Computed values

Q: What does r²SCAN with the gap of HSE06, with independent particles give for GaSnNbO6 (P-421m)?
A: The film's extinction coefficient k at 193 nm is 1.22 and the film's refractive index n at 193 nm is 2.09.

Q: What does r²SCAN, with independent particles give for WNiB2 (C2/m)?
A: The film's extinction coefficient k at 193 nm is 2.11, the film's refractive index n at 193 nm is 2.05 and the thickness for an optical density of 3 at 193 nm is 50 nm.